Compound  Space group  System  Functional  Remark  Result
orthorhombic gold difluoride (AuF2)  No. 64  -  r²SCAN+D3(BJ)  -  density of states within about 0.4 eV of the Fermi level 0.396 states/eV per atom
triclinic Cd1 Ga1 Pd4  No. 1  -  optPBE-vdW  doubtful: it includes the strain energy of another functional's geometry  energy of mixing from Pd2Cd and Pd2Ga in the C2/m structure 5.064 meV/atom
Ca2GeS4  P21  N substituting for S (site 3 of 4), 1 in 16  MACE-MPA-0 (machine-learned potential)  -  substitution energy 3.0 eV
BiGaO3  P21/c  (001) surface, 3.8 Å film  r2SCAN  -  surface energy 0.4 J/m²